DFT results

| compound | space group | case | method | cubic forces at classical thermal displacements percent of harmonic | four phonon percent of heat carrying phonons scattering | tunnelling percent of conductivity |
|---|---|---|---|---|---|---|
| La₄Co₃MnO₁₂ | P1̄, No. 2 | absolute temperature 600 K | r²SCAN+U | 21 | 10 | 33 |
| yttrium disulfide (YS₂) | P2₁/c, No. 14 | absolute temperature 300 K | r2SCAN meta-GGA | 15 | 6 | 8 |